Computed values

Calculations on the reaction [CHO2]* + Hf(NMe2)4 → NMe2* + [CHO2]Hf(NMe2)3 (Hf(NMe2)4 = tetrakis(dimethylamido)hafnium) at a full inhibitor layer of HCOOH (bound by HCOOH + OH* → CHO2* + H2O; 4.1 per nm²) on amorphous SiO₂ with 4.1 OH/nm² (1.45 nm² cell, gas at 10 Pa) with transition-state theory on ωB97M-V//r2SCAN+rVV10 (remark: not checked against measurements; an unconfirmed saddle; one patch of a glass that a learned potential made; the slab has a lower form; with estimated vibrations) yield a log10 of the net rate per site in s⁻¹ at 150 °C, ignoring competing reactions of -8.1, a log10 of the net rate per site in s⁻¹ at 250 °C, ignoring competing reactions of -7.6 and a log10 of the net rate per site in s⁻¹ at 350 °C, ignoring competing reactions of -7.2.

With transition-state theory on rev-vdW-DF2//r2SCAN+rVV10, we obtain for the reaction [C3H4F3S]* + MoCl5 → Cl* + [C3H4F3S]MoCl4 at a full inhibitor layer of CF3C2H4SH (bound by CF3C2H4SH + NH2* → C3H4SF3* + NH3; 3.4 per nm²), less one molecule per cell, on amorphous Si3N4 with 4.3 NH2 and 4.3 NH per nm² (1.16 nm² cell, gas at 10 Pa) (remark: not checked against measurements; its edge-sharing tetrahedra may be unusually reactive; one patch of a glass that a learned potential made; the reference layer relaxed to a lower form; the slab has a lower form; with estimated vibrations) a log10 of the net rate per site in s⁻¹ at 250 °C, ignoring competing reactions of -3.4, a log10 of the net rate per site in s⁻¹ at 400 °C, ignoring competing reactions of -2.9 and a log10 of the net rate per site in s⁻¹ at 550 °C, ignoring competing reactions of -2.6.

Calculations on the reaction Mo(NtBu)2(NMe2)2 → C12H29MoN4* + H* (by C-H scission; Mo(NtBu)2(NMe2)2 = bis(tert-butylimido)bis(dimethylamido)molybdenum) on clean W(110) (1.48 nm² cell, gas at 10 Pa) with transition-state theory on r2SCAN+rVV10 (remark: this method missed its lab check on sticking probabilities; with estimated vibrations) yield a log10 of the net rate per site in s⁻¹ at 150 °C, ignoring competing reactions of 4.2, a log10 of the net rate per site in s⁻¹ at 250 °C, ignoring competing reactions of 4.1, a log10 of the net rate per site in s⁻¹ at 350 °C, ignoring competing reactions of 4.1 and a log10 of the net rate per site in s⁻¹ at 450 °C, ignoring competing reactions of 4.0.

With transition-state theory on optB88-vdW//r2SCAN+rVV10, we obtain for the reaction O-H* + Ru(EtCp)2 → O-Ru(EtCp)* + EtCpH (Ru(EtCp)2 = bis(ethylcyclopentadienyl)ruthenium) at a full inhibitor layer of 3-hexyne (bound by hexyne + H* → C6H11*; 2.5 per nm²), less one molecule per cell, on amorphous HfO₂ with 6.7 OH/nm² (1.19 nm² cell, gas at 10 Pa) (remark: not checked against measurements; crowded by its periodic images; from a constrained structure, not a true saddle; one patch of a glass that a learned potential made; with estimated vibrations) a log10 of the net rate per site in s⁻¹ at 150 °C, ignoring competing reactions of -15.3, a log10 of the net rate per site in s⁻¹ at 250 °C, ignoring competing reactions of -11.9 and a log10 of the net rate per site in s⁻¹ at 350 °C, ignoring competing reactions of -10.1.

With transition-state theory on r2SCAN+rVV10, we obtain for the reaction [CH3S]* + Ru(EtCp)2 → EtCp* + [CH3S]Ru(EtCp) (Ru(EtCp)2 = bis(ethylcyclopentadienyl)ruthenium) at a full inhibitor layer of methanethiol (bound by MeSH → CH3S* + ½ H2; 6.3 per nm²) on clean Ru(0001) (1.57 nm² cell, gas at 10 Pa) (remark: not checked against measurements; from a constrained structure, not a true saddle; with estimated vibrations) a log10 of the net rate per site in s⁻¹ at 150 °C, ignoring competing reactions of -46.4, a log10 of the net rate per site in s⁻¹ at 250 °C, ignoring competing reactions of -37.8 and a log10 of the net rate per site in s⁻¹ at 350 °C, ignoring competing reactions of -32.0.